α-cristobalite SiO2(101) with single silanols (one OH per surface Si) at 4.9 per nm², reaction O-Ni(C5H5)* + H2O + H2O → O-Ni(OH)* + CpH + H2O (co-reactant's ligand exchange; following O-H* + NiCp2 → O-Ni(C5H5)* + CpH; the grafted Ni is bonded to one O of the surface), 1.63 nm² cell; ωB97M-V//r²SCAN+rVV10 (remark: not checked against measurements); joint adsorption energy of the two molecules in the pre-reaction state, bound if negative: -1.65 eV; reaction energy from separated reactants to separated products: 0.68 eV; reaction energy ΔE, separated reactants → separated products, at the most favorable site found: 0.59 eV; reaction energy ΔE, separated reactants → adsorbed products (before desorption): 0.02 eV; E(both gaseous products desorbed) − E(both adsorbed): 0.66 eV
(0001) β-Si3N4 bearing 6.0 Si-H bonds and 6.0 NH groups per nm², etch step (*N)2(*NH)SiH + HF(g) + H2O(g) → (*N)2SiHF···*NH2 + H2O(g) (HF adding across the Si-N back bond (to *NH), with H2O as the proton's relay), 1.50 nm² cell; rev-vdW-DF2//r²SCAN+rVV10 (remark: not checked against measurements); pre-reaction coadsorption energy of the two molecules (negative values indicate binding): -0.93 eV; reaction energy from separated reactants to separated products: 0.04 eV; energy of the adsorbed products relative to the separated reactants: -0.30 eV; E_des of the gaseous product: 0.34 eV